Calculated properties

As2O7Zn2 in C2/m, +1% strain applied along the [010] axis / r2SCAN / calculated band gap: 2.7 eV
BGa2N4Sc in P3m1 / GW (G0W0@PBE) / calculated band gap: 3.4 eV
CaCdO2 in P4/mmm / vdW-DF-cx / lowest optical phonon at the zone centre (negative if imaginary): -255.8 cm⁻¹
HfMoS4, sheet / PBEsol / calculated band gap: 0.0 eV